Simulation summary

Q: What does DFT-r2SCAN give for the (Be_Si + As_Si) complex in 4H-carborundum (4H polytype, charge -1, on the Si site with 4 C at 1.89 to 1.90 Å, atom: Be with 4 C at 1.88 to 1.91 Å, part of the defect)?
A: The ground-state partial charge on beryllium from Bader analysis is 1.64 e.

Q: What does DD-PBE0 on HSE06 geometries give for the Mo_Al defect in wurtzite aluminium nitride (charge +2, spin 1/2, about Cs symmetry, nucleus: N with 1 Mo at 1.88 Å and 3 Al at 1.95 to 2.01 Å, 1.88 Å from the atom with the most spin)?
A: The ¹⁴N isotropic hyperfine coupling constant is -2.53 MHz, the ¹⁴N anisotropic hyperfine constant b (A∥ = a + 2b) is 1.70 MHz, the CQ(¹⁴N) is 0.52 MHz and the site spin magnetisation (Voronoi-cell integration) is 0.017 electrons.

Task: estimate the LC-ωPBE-D3(BJ)/SMD//B3LYP-D4 result for the aqueous MoO2(OH)-OMoO2OH + F⁻ reaction (Mo–O cleavage, MoO3 cluster model) (1 extra explicit water, etchant concentration 1 mol dm⁻³, route on which the metal binds the new group first) (remark: this method missed its lab check; the change with temperature is unreliable; the metal has fewer neighbors than in many solids, so may react far more easily than its film; the metal may hold too few waters; with so few waters the barrier may be far off; ωB97M-V's barriers on metals are below measured ones; forms with a further bridge, which can be much lower, were left out).
Answer: base-10 logarithm of the per-bond Eyring rate in s⁻¹ at 80 °C and an etchant concentration of 1 mol L⁻¹ 7.5

Task: estimate the ωB97X-D3(BJ) result for the reactant complex of the gas-phase abstraction Ir(EtCp)(CO)2 + O → Ir(cyclo[C(CHCH3)CHCHCHCH])(CO)2 + OH (in the S = 1 spin state).
Answer: scissile C–H bond distance 1.10 angstrom, Mayer bond order of the C–H bond broken in the reaction 0.93, r(O–H) for the bond made in the reaction 2.58 angstrom and O-H Mayer bond order (bond formed by the reaction) 0.00